First-principles data

Within DFT-r2SCAN, interstitially incorporated Ag in amorphous ZrSiO4 (charge state +1, averaged over cells) (remark: not checked against measurements; a learned potential made the glass) is found to have a barrier to migrate 10 Å from its lowest site of 1.62 eV.
S on O's site next to Zr on Si's site in alpha-quartz SiO2 (P3221) (net spin 0 μB at charge 0 and 1 μB at charge -1) was studied in HSE06 + one-dimensional multiphonon theory (remark: depends on where the coupling is taken; such values missed their lab check badly, and real capture can be far faster), where its direct multiphonon capture cross-section at 300 K (electron capture at charge 0) equals 8.6e-15 cm², its direct multiphonon capture cross-section at 150 K (electron capture at charge 0) equals 1.1e-14 cm², its direct multiphonon capture cross-section at 450 K (electron capture at charge 0) equals 7.4e-15 cm², its direct multiphonon capture coefficient at 300 K (electron capture at charge 0) equals 1.4e-07 cm³/s and its activation energy of the capture cross-section near 300 K (electron capture at charge 0) equals -0.01 eV.
An Au interstitial in rutile tin(IV) oxide (#136) (at the global minimum of its migration energy profile) was studied in DFT-r2SCAN (remark: not checked against measurements), where its relaxation volume (charge +1, Fermi level at the valence band top) equals 17.5 Å³ and its relaxation volume (charge +1, Fermi level at the conduction band bottom) equals 26.1 Å³.
Within r²SCAN on r²SCAN+rVV10 geometries, the adsorbed product of the step OH* + MeSO3H → O3SMe* + H2O on hydroxylated anatase TiO2(001) surface (4.7 terminal OH/nm²) (coverage = 0.78/nm2) (remark: the real surface's full reconstruction is left out; the product may have lower forms) is found to have a shift of the vacuum level by the adsorbate (relative to the adsorbate-free surface) of -0.29 eV.